Calculated properties

Al2 Ga1 Ge1 Ir4 K1 (P4/nmm) was studied in r²SCAN+rVV10, where its bulk modulus equals 60 GPa.
Within r²SCAN+rVV10, Cs2 N6 Zr5 (P-3) is found to have a volume of 29 A^3/atom.
Hf1 Mo1 O6 Ta1 (P4_2nm) was studied in r²SCAN+U+rVV10, where its bulk modulus equals 232 GPa.
Cu2CdGeSeS3 (Cm) was studied in HSE06, where its ΔE for the lowest-energy site swap of two unlike atoms equals 0.38 eV.
WRe2I9 (P21/m) was studied in r²SCAN+rVV10, where its bulk modulus equals 16 GPa.
Ni1 Te2 Zr1 (Pmna) was studied in r2SCAN, where its volume equals 26 A^3/atom.
C9 F1 Si9 (P3m1) was studied in r²SCAN+rVV10, where its E_f equals -0.5 eV per atom.
Within HSE06, K1 O6 Se2 Tl3 (C2/m) is found to have a net spin moment of 0.0 μB per atom.
As3 Zr1(0 0 1) (Pnma) was studied in r²SCAN+D4, where its work function Φ equals 5.1 eV.
Within r2SCAN, In1 Mo1 Nb2 O6(0 1 0) (Amm2) is found to have a H2 adsorption energy ΔE_ads in the molecular state from r2SCAN of -0.23 eV.
Within r2SCAN, the (1 1 0) surface plane of Ni-diopside (CaNiSi2O6) (on: cation) (remark: with the NH3 split) is found to have a NH3 adsorption energy (ΔE_ads) at a cationic metal or metalloid center of -1.30 eV.
Within r2SCAN, Li2 O4 W1 (I-4) is found to have a D_calc of 4.65 g cm⁻³, an energy above the convex hull of competing phases of 57 meV atom⁻¹ and an energy of cohesion of 5.58 eV per atom.